Calculated properties

| compound | case | method | remark | depth of the bulk valence band maximum below the vacuum level of the positive polar face [eV] | bulk-referenced IP on the negative side of the polarization [eV] |
|---|---|---|---|---|---|
| unsupported (111) nanosheet comprising 3 cationic layers of orthorhombic Pca21-ZrO2 | polarization along c, 1 F⁻ adsorbed on the positive surface and 1 O replaced by F on the negative surface per 46 Å² cell | HSE06 on r²SCAN+rVV10 geometries | this method missed its lab check; the k-mesh can miss a band edge | 8.33 | 7.96 |
| a free-standing (100) film of 8 cation layers cut from polar orthorhombic (Pca21) Hf0.5Zr0.5O2 | polar axis c, Hf and Zr in alternate planes, bare | one-shot HSE06 on r²SCAN+rVV10 orbitals and geometries | this method missed its lab check; the k-mesh can miss a band edge | 8.50 | 8.80 |
| a free-standing (101) film of 4 cation layers cut from polar orthorhombic (Pca21) HfO2 | polar axis c, with 1 × (F⁻ added on the positive face and O replaced by F on the negative face) per 36 Å² cell | r²SCAN+rVV10 | the same calculation in HSE06 missed its lab check; the k-mesh can miss a band edge | 7.30 | 7.99 |